Q: What does r²SCAN+D3(BJ) give for Cu8O3S (No. 111) (remark: doubtful: it includes the strain energy of another functional's geometry)?
A: The formation energy from the elements is -0.34 eV atom⁻¹.

Task: estimate the SevenNet-0 (machine-learned potential) result for Zn5MgTe6 (No. 146).
Answer: formation energy from the elements -0.56 eV atom⁻¹

Task: estimate the PBEsol result for AgAu3MnBe3 (No. 146).
Answer: formation energy from the elements -0.02 eV atom⁻¹

Q: What does MACE-MPA-0 (machine-learned potential) give for Hf5NbC6 (C2/m)?
A: The formation energy from the elements is -0.96 eV atom⁻¹.